Calculated properties

r2SCAN+rVV10 run on Fm-3m Ir(111) on R-3m AgScO2(0001), fit 3 (remark: this method failed a lab check: work of separation) finished: work of separation per unit area = 2.16 J m⁻²
r2SCAN+rVV10 run on Cmcm VB(010) grown on I4/mmm TiAl₃(001) finished: work of separation per unit area = 4.43 J m⁻², shortest interatomic distance across the interface = 2.37 angstrom, contact potential difference Φ(VB) − Φ(TiAl₃) = -0.433 eV